According to r²SCAN, an O atom (bonded to 3 In at 2.07 to 2.18 Å) in amorphous InGaZnO4 (defect-free, quenched sample 2) (remark: such values missed their lab check; a learned potential made the glass) has a quadrupole coupling C_Q of ¹⁷O of 6.21 MHz and a field-gradient asymmetry η of 0.30.
At the LAK on r2SCAN geometries level, an O atom (neighbours In at 2.08 Å (which has 4 O), In at 2.09 Å (5 O), In at 2.63 Å (6 O); 3.28 Å from the defect) at an O vacancy (charge 0; the missing O was bonded to 3 In and 1 Ga; nearest metals In at 1.9 Å, In at 2.2 Å, In at 2.5 Å, Ga at 3.1 Å and Ga at 3.5 Å) in non-crystalline In-Ga oxide of metal composition In:Ga = 3:1 (remark: such values missed their lab check; a learned potential made the glass; it may ionize in a larger cell; includes a lasting rearrangement of the glass) shows a quadrupole coupling C_Q of ¹⁷O of 3.97 MHz and a field-gradient asymmetry η of 0.46.
According to LAK on r2SCAN geometries, an O atom (bonded to 1 Ga and 3 Zn; 2.88 Å from the defect) at interstitial H (charge -1; as a hydroxyl; nearest metals Zn at 2.3 Å, Zn at 2.4 Å, Ga at 2.4 Å, Zn at 2.7 Å and Zn at 2.9 Å) in amorphous In-Ga-Zn oxide (In:Ga:Zn = 1:3:6) (remark: such values missed their lab check; a learned potential made the glass; metals trap two of the electrons, and in HSE06 such forms are almost never as stable as charge +1) has a quadrupole coupling C_Q of ¹⁷O of 2.76 MHz.
According to HSE06 on r2SCAN geometries, an O atom (bonded to 1 In, 1 Ga and 2 Zn; 3.08 Å from the defect) at interstitial H (charge -1; as a hydroxyl; nearest metals Zn at 2.3 Å, Zn at 2.5 Å, In at 2.5 Å, In at 2.8 Å and Ga at 3.0 Å) in amorphous In-Ga-Zn oxide (In:Ga:Zn = 3:1:1) (remark: such values missed their lab check; a learned potential made the glass; metals trap two of the electrons, and in HSE06 such forms are almost never as stable as charge +1; includes a lasting rearrangement of the glass) has a quadrupole coupling C_Q of ¹⁷O of -1.82 MHz.